{"compound": "single N2 molecule on ideal (defect-free) free-standing 2D InSe monolayer", "method": "rev-vdW-DF2 on r²SCAN+rVV10 geometries", "remark": "r2SCAN+rVV10 missed its lab check on the few such cases measured; bonds of the sheet break open; partly strain, at r2SCAN+rVV10's lattice constant", "saddle-point energy for passage through the sheet, referenced to the gas phase [eV]": 3.24, "activation energy for permeation from the physisorbed state [eV]": 3.32, "maximum energy along the penetration path relative to the in-pore well [eV]": 0.99}
{"compound": "one CO2 molecule on a free-standing h-BN monolayer with a pore of four hexagons fused like pyrene (16 atoms removed), each of the 10 pore-edge atoms saturated by one H", "system": "the relaxed defect's two sides differ, and one is called the upper", "method": "HSE06-D3(BJ) on r²SCAN+rVV10 geometries", "remark": "r2SCAN+rVV10 missed its lab check on the few such cases measured; partly strain, at r2SCAN+rVV10's lattice constant; only a gas that has settled in a well meets a barrier", "saddle-point energy for passage through the sheet, referenced to the gas phase [eV]": -0.132}
{"compound": "one HF molecule on free-standing graphene with a six-atom hole (one ring)", "method": "HSE06-D3(BJ) on r²SCAN+rVV10 geometries", "remark": "r2SCAN+rVV10 missed its lab check on the few such cases measured; one such state, which may not be the lowest", "ΔE_diss for dissociative adsorption, negative if exothermic from the free gas [eV]": -4.21}